DFT results

PBE run on CsI₃(001) (Pnma, No. 62), 15.7 Å film finished: electron affinity = 4.14 eV
PBE+D2 run on Al₃NPAs(112̄0) (P3m1, No. 156), 7.3 Å film finished: electron affinity = 3.96 eV
PBEsol run on B2NP, (11-20) film, about 7 Å thick (on the ordered crystal's own axes), with Sb for the outermost P finished: electron affinity = 4.12 eV
PBE run on Zr₄CAs₄(100) (I4/mmm, No. 139), 9.3 Å film finished: electron affinity = 4.13 eV
PBEsol run on alpha-quartz GeO2 (P3221), (0001) surface, 11.4 Å film finished: electron affinity = 4.96 eV
PBE+D3(BJ) run on BiBr₃ (P3̄1m, No. 162), 2D form, 1 layer finished: electron affinity = 4.20 eV
r2SCAN run on ordered W₀.₅Mo₀.₅Te₂ (Cm, No. 8), 2D form, 4 layers (remark: doubtful) finished: electron affinity = 3.96 eV
rev-vdW-DF2 run on Zr2TiSe6 (C2/m), sheet, 1 layer finished: electron affinity = 5.48 eV
PBE+D3 run on CaMg2Sb2 (P-3m1), (10-11) surface, 10.6 Å film finished: electron affinity = 3.90 eV
PBEsol run on w-BN(112̄0), 3.8 Å film finished: electron affinity = 4.15 eV [measured: BN (cubic, F-43m): electron affinity -0.3 eV]
PBE0@PBE run on Al₂Se₃(010) (Cc, No. 9), 6.7 Å film finished: electron affinity = 3.11 eV
PBEsol run on In₃PAsSb(100) (Imm2, No. 44), 4.4 Å film finished: electron affinity = 3.79 eV
r2SCAN+D3(BJ)-ATM run on beta-GaS (P63/mmc), sheet, 2 layers finished: electron affinity = 3.77 eV
r2SCAN run on ordered BiBr₂.₅Cl₀.₅, 2D form (remark: doubtful) finished: electron affinity = 4.18 eV
HSE06@PBE run on Cd₂ZnTe₃(112̄0) (P3m1, No. 156), 9.1 Å film finished: electron affinity = 3.64 eV
PBE run on ordered Hf₀.₅Zr₀.₅O₂(100) (Pmmn, No. 59), 5.4 Å film finished: electron affinity = 2.24 eV